First-principles data

Task: estimate the ωB97M-V//r²SCAN+rVV10 result for the reaction Si-H* + BCl3 → Si-Cl* + BHCl2 on H-terminated Si0.5Ge0.5(100)-(2×1) (one H per dimer atom) (1.22 nm² periodic slab model) (remark: not checked against measurements; one random arrangement of the alloy).
Answer: reaction energy with the products still adsorbed, referenced to the separated reactants -0.50 eV, reaction energy from the separated reactants to the separated products -0.27 eV and product desorption energy 0.22 eV

Q: What does ωB97X-D3(BJ) give for gaseous Ti(SH)4⁺ (doublet, cation of: tetrakis(sulfanyl)titanium)?
A: The minimum Ti–S distance between central atom and ligand is 2.210 Å, the longest centre–ligand distance r_max(Ti–S) is 2.317 Å, the minimum bond angle θ(S–Ti–S) is 77 ° and the maximum S-Ti-S angle is 121 °.

Task: estimate the r²SCAN+rVV10 result for Hf0.5Zr0.5O2 in space group Pca2₁ (No. 29) ((101) film, +1% biaxial strain, Hf16Zr16O64 SQS cell, single domain, axis 1 = long axis, axis 3 ∥ P (fluorite reference)) (remark: not checked against measurements).
Answer: elastic stiffness coefficient c11 (Voigt notation) 369 GPa, elastic stiffness coefficient c22 (Voigt notation) 405 GPa, elastic stiffness coefficient c33 (Voigt notation) 389 GPa, elastic stiffness coefficient c23 (Voigt notation) 126 GPa, elastic stiffness coefficient c13 (Voigt notation) 105 GPa and elastic stiffness coefficient c12 (Voigt notation) 136 GPa

Q: What does ωB97M-V//ωB97X-D3(BJ) give for the gas-phase dissociation HNMe2 → NHMe + CH3 (parent molecule: dimethylamine) (remark: not checked against measurements)?
A: The BDE at 0 K is 3.43 eV.

Q: What does HSE06-D3(BJ)//r²SCAN+rVV10 give for the reaction O-Zr(C5H5)(NMe2)2* + O3 → O-Zr(C5H5)(NMe2)(NMeCH2-OOOH)* (oxidant's insertion; following O-H* + ZrCp(NMe2)3 → O-Zr(C5H5)(NMe2)2* + HNMe2; the grafted Zr is bonded to one O of the surface) on α-cristobalite SiO2(101) surface with a single-silanol density of 4.9 nm⁻² (1.63 nm² simulation cell) (remark: not checked against measurements; a lower path may exist; an electron probably moves on adsorption; one determinant describes ozone poorly; the surface has already gained unpaired spins)?
A: The Ea (relative to the adsorbed state) is 0.70 eV.

Q: What does LAK on r²SCAN geometries give for a Zn atom (bonded to 5 O; 3.63 Å from the defect) at an O vacancy holding one H (charge -1; as H on metal; the missing O was bonded to 3 In and 1 Zn; nearest metals Ga at 1.7 Å, In at 1.7 Å, In at 2.5 Å, In at 2.9 Å and Zn at 3.2 Å) in amorphous mixed oxide of indium, gallium and zinc in the atomic proportions 4:1:1 (remark: such values missed their lab check; a learned potential made the glass; metals trap two of the electrons, and in HSE06 such forms are almost never as stable as charge +1; the sign means little, as η is near 1)?
A: The ⁶⁷Zn quadrupole coupling C_Q (eQV_zz/h) is -17.1 MHz.

Task: estimate the harmonic transition-state theory on optB88-vdW//rev-vdW-DF2 result for the splitting of the adsorbed acetylacetonate complex RuO(acac) into surface-bound Ru(acac) and O species on Ru(0001) (acac: acetylacetonate) (remark: the same calculation in rev-vdW-DF2 missed its lab check on barriers).
Answer: log10 of the forward rate constant in s⁻¹ at 200 °C 9.4, log10 of the forward rate constant in s⁻¹ at 300 °C 10.2, log10 of the forward rate constant in s⁻¹ at 400 °C 10.9 and log10 of the backward rate constant in site⁻¹ s⁻¹ at 300 °C and unit coverages 6.2

Task: estimate the HSE06-D3(BJ)//r²SCAN+rVV10 result for the reaction Ga* + 3 F* + PEt3(g) → Ga vacancy + GaF3(PEt3)(g) at a top Ga atom (originally bonded to 3 F and 2 O) on fluorinated β-Ga2O3 (010) surface with an F coverage of 11.6 nm⁻² (in-plane supercell area: 1.37 nm2) (remark: not checked against measurements; the surface is metastable, as it has a lower form).
Answer: energy of the overall reaction per atom removed 2.42 eV

Task: estimate the ωB97M-V//PBE0-D3(BJ) result for the gas-phase reaction [Zn(NEt2)2]2 → 2 Zn(NEt2)2 (remark: not checked against measurements).
Answer: dissociation enthalpy ΔH at 298 K 143.5 kJ mol⁻¹, Gibbs free energy change of the reaction at 298 K and 1 bar 79 kJ mol⁻¹, Gibbs free energy change of the reaction at 500 K and 1 bar 36 kJ mol⁻¹ and Gibbs free energy change of the reaction at 700 K and 1 bar -6 kJ mol⁻¹

Task: estimate the r²SCAN+rVV10 on rescaled r²SCAN geometries result for sulfur trapped by the aluminum vacancy in AlIr (Pm-3m) (S coordinated by 6 Ir and 2 Al, vacancy formation energy included, S referenced to S2 gas and removed Al to elemental Al) (remark: not checked against measurements; the real crystal is probably full of vacancies, unlike this ideal one).
Answer: solution energy E_sol excluding zero-point energy 4.23 eV and energy of dissolution (r2SCAN ZPVE included) 4.26 eV

Q: What does TASK on r²SCAN+rVV10 geometries give for 2H-WS2 (P63/mmc) with P on 1.56% of the S sites (5.7×10²⁰ cm⁻³) (bulk layered crystal, periodic array of neutral dopants, at the undoped r2SCAN+rVV10 lattice, no spin-orbit coupling) (remark: not checked against measurements)?
A: The depth of EF below the valence-band edge for rigid undoped-host bands with the same hole count is 0.371 eV and the g(EF) of the undoped host in the rigid-band model at equal hole concentration is 2.5e+21 per eV per cm³.

Q: What does optB88-vdW//rev-vdW-DF2 give for the CCHCHCHCCHO + O → CCCHCHCCHO + OH reaction with all species adsorbed on Mo(111) (remark: not checked against measurements)?
A: The ΔE_rxn (species adsorbed separately) is -0.02 eV.

Q: What does RPBE//r²SCAN+rVV10 give for the etch step (*Si)GeH(OH)2 → *SiH + Ge(OH)2(g) (Ge(OH)2 leaving) on (111) surface of silicon with one H atop every top-layer Si atom (in-plane supercell area: 1.15 nm2) (remark: r2SCAN+rVV10 missed its lab check on barriers)?
A: The Ea is 1.59 eV and the activation energy of the reverse reaction, measured from the adsorbed products is 1.49 eV.

Q: What does HSE06 + transition-state theory with r²SCAN prefactors give for an O vacancy in amorphous InGaZnO4 of low density (5.24 g/cm³) (remark: a learned potential made the glass; not checked against measurements)?
A: The std. dev. over samples of the defect's diffusion activation energy, q = +2, 100–400 °C is 0.25 eV.

Task: estimate the scalar-relativistic r²SCAN result for the Tc–I pair (neutral atoms, isolated) (different orbitals for different spins, lowest state found).
Answer: 2M_S at R = 0.35 Å 0.00, 2M_S at R = 0.4 Å 4, 2M_S at R = 0.45 Å 4, 2M_S at R = 0.5 Å 4, 2M_S at R = 0.6 Å 2 and 2M_S at R = 0.7 Å 2

Q: What does ωB97M-V/SMD//B3LYP-D4 with no outer waters give for [AlF(OH)(H2O)4]⁺ dissolved in water (singlet with an octahedral ligand arrangement)?
A: The IAO charge on Al is 1.53 e, the net charge on the F ligand from IAO population analysis is -0.70 e, the hydroxide ligand IAO charge is -0.63 e, the average IAO charge per water ligand is 0.20 e and the IAO charge on the most positive H is 0.446 e.

Q: What does rev-vdW-DF2//r²SCAN+rVV10 give for the reaction GaCl* + F* + HCl(g) → GaCl2* + HF(g) at a top Ga atom (originally bonded to 5 F) on amorphous GaF3 (1.39 nm² cell) (remark: not checked against measurements; a state may be metastable; one site of one small amorphous model)?
A: The ΔE of ligand uptake is -0.12 eV.

Q: What does transition-state theory with Eckart tunneling on r²SCAN-D4//ωB97X-D3(BJ) give for the gas-phase formation of SiHCl3 and AlHCl2 from SiH2Cl2 and AlCl3 via ligand exchange (remark: not checked against measurements)?
A: The log10 of the bimolecular rate constant in cm³/(molecule·s) at 100 °C (high-pressure limit) is -23.4, the log10 of the bimolecular rate constant in cm³/(molecule·s) at 200 °C (high-pressure limit) is -21.7, the log10 of the bimolecular rate constant in cm³/(molecule·s) at 300 °C (high-pressure limit) is -20.5 and the log10 of the bimolecular rate constant in cm³/(molecule·s) at 400 °C (high-pressure limit) is -19.6.

Q: What does optB88-vdW//rev-vdW-DF2 give for the reaction IrCp(CO)2* + H* → Ir(CO)2* + CpH* on Ir(111) (remark: this method puts whole depositions too far uphill)?
A: The ΔE_rxn (species adsorbed separately) is 0.06 eV.

Task: estimate the r2SCAN result for O at the Rh Σ3 (111)[1-10] symmetric tilt GB (fcc) (energetically preferred interstitial position, 0.75 nm² of boundary area per solute atom) (remark: this method missed its lab check).
Answer: solute binding energy relative to an interstitial site in bulk Rh, negative if bound -0.04 eV

Task: estimate the PBE0-D3(BJ) result for the gas-phase reaction Ru(EtCp)(dmpd) → Ru(EtCp) + dmpd (dmpd: 2,4-dimethylpentadienyl) (remark: not checked against measurements).
Answer: ΔH_298K of reaction 499.1 kJ mol⁻¹ and entropy change on reaction at a temperature of 298 K and a pressure of 1 bar 234 J/(mol K)

Q: What does ωB97M-V//ωB97X-D3(BJ) give for gaseous Al(CF3)3 (name: tris(trifluoromethyl)aluminium)?
A: The energy change on geometry relaxation after vertical ionization of the neutral (cation breaks into loosely associated fragments) is -3.92 eV and the energy change of the anion on relaxation from the neutral geometry is -0.90 eV.

Task: estimate the PBE0-D3(BJ) result for the gas-phase reaction RhCl → Rh + Cl (remark: spin-orbit coupling is treated only roughly).
Answer: initial-state Rh-Cl bond length for the ligand that is lost 2.256 Å, total Mayer-Wiberg bond order to the leaving ligand 0.77, k_rel (relaxed force constant) of the bond undergoing dissociation 198 N/m, Bader fragment charge of the leaving ligand before dissociation -0.55 e and vertical electronic dissociation energy (unrelaxed fragments) 376 kJ mol⁻¹

Task: estimate the r²SCAN+rVV10 result for the reaction MoCl5 → MoCl4* + Cl* at a full inhibitor layer of aniline (bound by aniline → C6H6N* + ½ H2; 3.4 per nm²), less one molecule per cell, on bare WC(0001), ending in W (0.88 nm² cell) (remark: not checked against measurements).
Answer: reaction energy with the products still adsorbed, referenced to the separated reactants -3.82 eV

Task: estimate the HSE06-D3(BJ)//r²SCAN+rVV10 result for the reaction O-H* + SnCl4 → O-SnCl3* + HCl on amorphous Al2O3 with 7.2 OH per 100 Å² of surface (1.11 nm² periodic slab model) (remark: not checked against measurements; one patch of a glass that a learned potential made; other bonds change too; the slab has a lower form).
Answer: reaction energy from the separated reactants to the separated products -0.45 eV

Task: estimate the ωB97X-D3(BJ) result for gaseous SnFBr3⁺ (doublet, cation of: tribromofluorotin).
Answer: Hirshfeld charge q(Sn) 0.70 e, Hirshfeld charge q(F) -0.21 e, lowest net atomic charge on Br from Hirshfeld population analysis 0.10 e, highest net charge on an individual bromine atom from Hirshfeld population analysis 0.21 e, Hirshfeld Nα − Nβ for the Sn atom 0.01 and Hirshfeld Nα − Nβ for the F atom 0.00

Q: What does PBE0-D3(BJ) give for gaseous ReBr(CO)5?
A: The magnitude of the dipole moment is 2.75 D, the HOMO eigenvalue is -7.15 eV, the calculated HOMO–LUMO gap is 4.60 eV, the ZPE is 115.0 kJ mol⁻¹, the standard absolute molar entropy, 298 K is 485 J/(mol K) and the harmonic frequency of the strongest IR band is 2142 cm^-1.

Task: estimate the r2SCAN result for an In atom (neighbours O at 2.13, 2.17, 2.18 and 2.18 Å; nearest metal Zn at 3.11 Å; 2.03 Å from the defect) with the most spin in its sphere at an O vacancy holding one H (charge 0; as H on metal; the missing O was bonded to 2 In and 1 Zn; nearest metals In at 2.0 Å, In at 2.0 Å, Zn at 3.0 Å, Zn at 3.3 Å and In at 3.7 Å) in amorphous In-Zn oxide (In:Zn = 2:1) (remark: not checked against measurements; a learned potential made the glass; it may ionize in a larger cell; this method's Ga and In couplings were 30 to 70% too small in two measured radicals; the isotropic part lacks core polarization; this form is never the stable one in HSE06).
Answer: isotropic hyperfine constant A_iso of ¹¹⁵In 4454 MHz, principal value of A(¹¹⁵In) with the smallest magnitude 4366 MHz, middle eigenvalue of the In-115 hyperfine matrix (ordered by magnitude) 4369 MHz and largest-magnitude principal value of the ¹¹⁵In hyperfine tensor 4628 MHz

Q: What does PBEsol give for Zn_4 cluster on the clean AlN(10-10) surface (most stable structure located, not reacted with the substrate) (remark: the same calculation in r2SCAN+rVV10 missed its lab check)?
A: The energy gain per atom on clustering of isolated adatoms (positive if clustering is favourable) is 0.11 eV, the ΔE for detaching one adatom to infinite separation on the surface is 0.27 eV, the energy per metal atom referenced to the bulk phase of the metal is 0.51 eV, the cohesive energy per atom of the adsorbed cluster, including its bonding to the surface, vs. free atoms (positive = bound) is 1.07 eV and the dissociation energy into adsorbed 2-atom and 2-atom clusters is 0.41 eV.

Q: What does PBEsol give for La-doped monoclinic ZrO2 (P21/c) with La on 18.8% of cation sites and charge-compensating vacancies on 4.69% of O sites (fully relaxed, single Zr26La6O61 SQS) (remark: not checked against measurements)?
A: The average ion-clamped dielectric constant ε∞ is 5.11.

Q: What does rev-vdW-DF2 give for Ru_Si in IrSi(011) (Si termination, depth 2.7 Å) (indices refer to a cell with b < a < c) (remark: this method missed its lab check on pure metals; a whole plane shifted sideways, so it may depend on the slab's size)?
A: The substitution energy E_sub (Ru on the Si site, elemental solid reference states) is 3.44 eV.

Task: estimate the LDA on r²SCAN+rVV10 geometries result for a free-standing HfO2 slab (parent phase: tetragonal P42/nmc, orientation: (112), cation layers: 8) (ε∥ = +1.5% (biaxial), both faces clean, (hkl) in the 3.6 × 3.6 × 5.2 Å setting) (remark: not checked against measurements; it may have no barrier to the lower form; only metastable).
Answer: surface formation energy (mean of both faces, relative to the equally strained crystal) 1.88 J/m2, energy relative to the unstrained bulk monoclinic (P21/c) phase 690.6 meV per cation and vacuum-level difference ΔE_vac between the two sides (absolute value) 0.74 eV